{"formula": "SnTaS2", "sg": "P63/mmc", "case": "119Sn Mössbauer spectrum", "xc": "r²SCAN", "isomer shift against CaSnO3 or SnO2 (Sn) [mm/s]": 3.10, "quadrupole splitting (Sn) [mm/s]": -1.36, "field gradient Vzz (Sn) [×10²¹ V/m²]": 16.4, "field gradient's asymmetry (Sn)": 0.00}
{"formula": "Co2SnTa4Se12", "sg": "C2/m", "case": "119Sn Mössbauer spectrum", "xc": "r2SCAN+rVV10", "isomer shift against CaSnO3 or SnO2 (Sn) [mm/s]": 2.65, "quadrupole splitting (Sn) [mm/s]": 0.44, "field gradient Vzz (Sn) [×10²¹ V/m²]": -5.20, "field gradient's asymmetry (Sn)": 0.35}
{"formula": "Ga2SnCl8", "sg": "C2/m, monoclinic", "case": "Sn-119 Moessbauer spectrometry", "xc": "r2SCAN+rVV10", "isomer shift against CaSnO3 or SnO2 (Sn) [mm/s]": 4.38, "quadrupole splitting (Sn) [mm/s]": 0.46, "field gradient Vzz (Sn) [×10²¹ V/m²]": -5.02, "field gradient's asymmetry (Sn)": 0.83}
{"formula": "HfSnF6", "sg": "C2/m, monoclinic", "case": "Sn-119 Moessbauer spectrometry", "xc": "r²SCAN", "isomer shift against CaSnO3 or SnO2 (Sn) [mm/s]": 4.71, "quadrupole splitting (Sn) [mm/s]": -0.01, "field gradient Vzz (Sn) [×10²¹ V/m²]": 0.144, "field gradient's asymmetry (Sn)": 0.06}
{"formula": "KNaSnBr6", "sg": "P-31c, trigonal", "case": "Sn-119 Moessbauer spectrometry", "xc": "r2SCAN+rVV10", "isomer shift against CaSnO3 or SnO2 (Sn) [mm/s]": 1.02, "quadrupole splitting (Sn) [mm/s]": 0.03, "field gradient Vzz (Sn) [×10²¹ V/m²]": -0.34, "field gradient's asymmetry (Sn)": 0.00}
{"formula": "Y3Rh9Sn3P2", "sg": "P-62m", "case": "119Sn Mössbauer spectrum", "xc": "r²SCAN", "isomer shift against CaSnO3 or SnO2 (Sn) [mm/s]": 1.45, "quadrupole splitting (Sn) [mm/s]": -0.17, "field gradient Vzz (Sn) [×10²¹ V/m²]": 1.96, "field gradient's asymmetry (Sn)": 0.53}
{"formula": "Ca2Ga3Sn", "sg": "Cm, monoclinic", "case": "Sn-119 Moessbauer spectrometry", "xc": "r²SCAN", "isomer shift against CaSnO3 or SnO2 (Sn) [mm/s]": 2.01, "quadrupole splitting (Sn) [mm/s]": -0.64, "field gradient Vzz (Sn) [×10²¹ V/m²]": 7.48, "field gradient's asymmetry (Sn)": 0.41}
{"formula": "HfRhSn", "sg": "F-43m, cubic", "case": "Sn-119 Moessbauer spectrometry", "xc": "r²SCAN", "isomer shift against CaSnO3 or SnO2 (Sn) [mm/s]": 1.53, "quadrupole splitting (Sn) [mm/s]": 0.00}
{"formula": "SnNb2Te4", "sg": "P21/c", "case": "119Sn Mössbauer spectrum", "xc": "r2SCAN+rVV10", "isomer shift against CaSnO3 or SnO2 (Sn) [mm/s]": 2.02, "quadrupole splitting (Sn) [mm/s]": 3.03, "field gradient Vzz (Sn) [×10²¹ V/m²]": -33.7, "field gradient's asymmetry (Sn)": 0.72}
{"formula": "Ti4SnO10", "sg": "P-1, triclinic", "case": "Sn-119 Moessbauer spectrometry", "xc": "r²SCAN", "isomer shift against CaSnO3 or SnO2 (Sn) [mm/s]": 0.05, "quadrupole splitting (Sn) [mm/s]": 0.34, "field gradient Vzz (Sn) [×10²¹ V/m²]": 3.60, "field gradient's asymmetry (Sn)": 0.98}
{"formula": "La2In2Sn", "sg": "Cmcm", "case": "119Sn Mössbauer spectrum", "xc": "r²SCAN", "isomer shift against CaSnO3 or SnO2 (Sn) [mm/s]": 1.90, "quadrupole splitting (Sn) [mm/s]": 0.84, "field gradient Vzz (Sn) [×10²¹ V/m²]": -10.2, "field gradient's asymmetry (Sn)": 0.13}
{"formula": "C16H18Cl2O2Sn", "sg": "P-1, triclinic", "case": "Sn-119 Moessbauer spectrometry", "xc": "r2SCAN+rVV10", "isomer shift against CaSnO3 or SnO2 (Sn) [mm/s]": 1.59, "quadrupole splitting (Sn) [mm/s]": 3.40, "field gradient Vzz (Sn) [×10²¹ V/m²]": -40.5, "field gradient's asymmetry (Sn)": 0.27}